Computed values

Ta6CrMo5 (Immm), -1.5% biaxial strain in the (010) plane
functional: DFT (r2SCAN)
density of electronic states g(E) within roughly 0.4 eV on either side of the Fermi level: 0.768 states/eV per atom
E_strained − E_unstrained: 9.038 meV/atom
mean in-plane normal stress in the tension-positive convention: -6.266 GPa

ZnHgSSe (P3m1)
functional: HSEsol
computed band-gap energy: 1.2 eV